TiRhCuAl [F-43m], Ga substituting for Al, 1 in 8 by PBEsol → energy of substitution 0.36 eV
tetragonal Ni₂Sc₃Mg [P4/mmm, No. 123] by SevenNet-l3i5 (machine-learned potential) (remark: without LO-TO splitting) → highest-frequency Γ mode without LO–TO splitting 254 cm^-1
triclinic Sn₃Te₂S₂ [P1̄, No. 2] by r²SCAN+D3(BJ) → DOS near E_F (about ±0.4 eV) 0.347 states/eV per atom
tetragonal Ga₅Ni₄Ru(110) surface [P4/mmm, No. 123], 4.2 Å film by PBEsol → vacuum work function 4.85 eV